Simulation summary

## HfO2 (monoclinic, (001) orientation) on SiO2 (amorphous), Hf atom (bonded to 4 O at 1.95 to 2.24 Å and 1 Hf at 3.16 Å; 1.7 Å from the defect's centre; 1.0 Å into the monoclinic HfO2 from the interface) at an O vacancy (charge -1; spin moment 1 μB; 0.8 Å into the monoclinic HfO2 from the interface) in a stack
PBEsol ΔSCF on HSE06 geometries results
remark: atoms' shifts narrowly missed their lab check; one small model of the interface; includes a move of the unpaired electrons, which photoemission may not show; the frozen core made Hf's shifts 21% too large in test molecules
screening part of the Hf 4f XPS chemical shift, measured from the mean line position within the monoclinic HfO2 with the defect absent: -0.51 eV